Pt2Si3C3Sn2 [P3m1], neutral C-site vacancy (next to 3 Si), 40-atom simulation cell / PBEsol / density of states within about 0.4 eV of the Fermi level: 0.309 states/eV per atom
CoPt2Si6 [Immm] / PBE / density of states within about 0.4 eV of the Fermi level: 0.189 states/eV per atom
A15 Ti3Ir, Ir-site Pt, on 1 of 8 sublattice sites / PBE / density of states within about 0.4 eV of the Fermi level: 1.314 states/eV per atom
delta-TiH2 [Fm-3m], N substituting for H, 1 in 16 / vdW-DF2 / density of states within about 0.4 eV of the Fermi level: 0.434 states/eV per atom